Computed values

With MACE-MPA-0 (machine-learned potential), we obtain for tetragonal SrMg2PtPb (I4mm) (remark: doubtful: it relaxed to a cell whose proportions differ from the given one's by over 8%) a cell volume per atom of 26.0 Å³/atom.

With r2SCAN+D3(BJ), we obtain for YBiS2Se (P2/m) a D_calc of 5.462 g/cm^3, a mean distance to the closest neighbouring atom of 2.731 Å, a cell parameter a of 7.064 Å, a lattice constant b of 4.050 Å, a unit-cell parameter c of 9.676 Å and a β (conventional cell) of 104.4 degrees.